DFT results

- Fr3GaF6 [Fm-3m]: r²SCAN E(VB) − E(VB−1) 0.00 eV
- Al1 Cl3 H9 N3 [No. 2]: r2SCAN+rVV10 E(VB) − E(VB−1) 0.16 eV
- Au1 Rb1 S2 Se1 [No. 15]: r2SCAN+rVV10 E(VB) − E(VB−1) 0.14 eV
- Br3 Nd1 Y1 [No. 12]: r2SCAN+rVV10 E(VB) − E(VB−1) 0.14 eV